Simulation summary

* corundum (alumina), Zr-for-Al substitution, charge 0, spin 1/2, about C1 symmetry, nucleus: Al with 6 O at 1.80 to 2.00 Å, 3.25 Å from the atom with the most spin: PBEsol on HSE06 geometries (remark: the isotropic part lacks core polarization) isotropic hyperfine parameter a for ²⁷Al 18.2 MHz, ²⁷Al dipolar hyperfine coupling b (A$_∥$ = a$_{iso}$ + 2b) 0.85 MHz